Experimentally, TaCo2 (Fd-3m) has a = 6.752 Å (C15). With GGA-PBE, we obtain for cubic Laves phase TaCo2 an a of 6.721 Å. In experiments on NiO (Fm-3m), a = 4.17 Å (rock-salt, paramagnetic phase, approximate). Calculations on NiO in Fm-3m with GGA-PBE (remark: not the ground state; doubtful) yield an a of 4.162 Å, an average distance from each atom to its closest neighbor of 2.081 Å and a minimum nearest-neighbour distance of 2.081 Å. With GGA-PBEsol, we obtain for Pb substituting for Hf in HfSiS in P4/nmm (under -1% of biaxial strain in the (001) plane, 1 in 8) an a of 3.468 Å, a lattice parameter c of 8.212 Å, a ⟨dNN⟩ (dopant site, 9-fold coordination) of 2.844 Å and a change in average atomic volume of 2.625 %. With GGA-PBEsol, we obtain for Al substituting for Co in CoNi3Si4 in Pm (under +2% of biaxial strain in the (100) plane (on the ordered crystal's own axes), 1 in 4) an a of 5.108 Å, a b-axis length of 3.304 Å, a lattice parameter c of 5.738 Å, a ⟨dNN⟩ (dopant site, 10-fold coordination) of 2.551 Å and a change in average atomic volume of 1.217 %. Calculations on Cl substituting for Te in wurtzite ZnTe in P63mc (1 in 18) with GGA-PBEsol yield an a of 4.291 Å, a lattice parameter c of 7.000 Å, a ⟨dNN⟩ (dopant site, 4-fold coordination) of 2.621 Å and a change in average atomic volume of -0.020 %. Calculations on Nb substituting for W in HfWO4 in P-1 (25% Nb) with GGA-PBE yield an a of 5.045 Å, a b-axis length of 5.134 Å, a lattice parameter c of 5.354 Å, a ⟨dNN⟩ (dopant site, 7-fold coordination) of 2.115 Å and a change in average atomic volume of 0.499 %. Calculations on WTaSeTe3 in P3m1 with rev-vdW-DF2 yield an a of 3.538 Å and a lattice parameter c of 13.79 Å. Calculations on NbO2 in I41/a with GGA-PBE yield an a of 9.714 Å and a lattice parameter c of 6.045 Å. Calculations on rhodium replacing iridium in TiIrO4 in Cmmm (1/4 substitution) with r²SCAN yield an a of 6.426 Å, a b-axis length of 6.463 Å, a lattice parameter c of 3.053 Å, a ⟨dNN⟩ (dopant site, 6-fold coordination) of 1.990 Å and a change in average atomic volume of -0.313 %. With GGA-PBE, we obtain for hafnium replacing barium in BaCuZnAs2 in I-4m2 (1/5 substitution) an a of 4.047 Å, a lattice parameter c of 13.82 Å, a ⟨dNN⟩ (dopant site, 20-fold coordination) of 3.784 Å and a change in average atomic volume of 2.108 %. When Sn4As3 (R-3m) is measured, a = 4.09, c = 36.06 Å (laitakarite type). With GGA-PBE, we obtain for Sn4As3 in R-3m an a of 4.149 Å, a lattice parameter c of 36.80 Å, a mass per unit volume of 6.351 g/cm³, an average distance from each atom to its closest neighbor of 2.833 Å and a minimum nearest-neighbour distance of 2.787 Å. Calculations on antimony replacing nitrogen (site 1 of 6) in InGa5N6 in Cm (1/18 substitution) with GGA-PBE yield an a of 12.43 Å, a b-axis length of 3.316 Å, a lattice parameter c of 7.962 Å, a ⟨dNN⟩ (dopant site, 4-fold coordination) of 2.486 Å and a change in average atomic volume of 5.988 %.